Calculated properties

At the DFT-HSE06 level, a (100)-oriented surface of ThIrSi3 (I4mm, #107) (4.2 Å thick) shows a vacuum work function of 4.49 eV.

At the DFT-r2SCAN level, the (100) surface of Th2NSbO (I-4m2) (8.0 Å film) shows a vacuum work function of 2.92 eV.

According to DFT-r2SCAN, a (11-20)-oriented slab of SrSn2Ge2 (ca. 10 Å thick, in the ordered crystal's own setting, outermost Sn sites occupied by Al) has a vacuum work function of 3.37 eV.

At the DFT-r2SCAN level, a (110)-oriented surface of Hf2Pd2Au (Cmcm, #63) (9.3 Å thick) shows a vacuum work function of 3.76 eV.

According to optB88-vdW, a (11-20)-oriented surface of V2ZnN (R-3m, #166) (4.3 Å thick) has a vacuum work function of 3.66 eV.

At the DFT-PBEsol level, a (110)-oriented surface of Sc3AuAl2 (P4/mmm, #123) (9.6 Å thick) shows a vacuum work function of 3.72 eV.

According to DFT-r2SCAN, the (101) surface of ScTa2Ga4 (I4/mmm) (4.2 Å film) has a vacuum work function of 4.66 eV.

At the DFT-HSE06 level, a (10-10)-oriented surface of Ca2RhAl3 (P63/mmc, #194) (4.8 Å thick) shows a vacuum work function of 2.94 eV.

According to DFT (LDA), a (100)-oriented surface of CaRuSn (P4/nmm, #129) (6.8 Å thick) has a vacuum work function of 3.81 eV.

At the DFT (LDA) level, the (001) surface of YAu3Ga2 (C2/m) (12.7 Å film) shows a vacuum work function of 4.02 eV.

At the DFT-r2SCAN level, a (110)-oriented surface of W4Pt5Cu (P4/mmm, #123) (7.7 Å thick) shows a vacuum work function of 4.87 eV.

According to DFT-PBEsol, a (101)-oriented surface of Ti2MoGe2 (P4/mbm, #127) (12.3 Å thick) has a vacuum work function of 4.04 eV.

At the r2SCAN+rVV10 level, a (100)-oriented surface of Mn4RhCo3 (I4/mmm, #139) (8.1 Å thick) shows a vacuum work function of 4.42 eV.

According to r2SCAN+SOC, a (001)-oriented surface of LaIrGe2 (Cmcm, #63) (8.7 Å thick) has a vacuum work function of 3.99 eV.

According to DFT-HSE06, the (001) surface of Ta2Sn (I4/mmm) (9.0 Å film) has a vacuum work function of 4.00 eV.

According to rev-vdW-DF2, the (100) surface of LaPdCuSn2 (P4/nmm) (4.5 Å film) has a vacuum work function of 4.13 eV.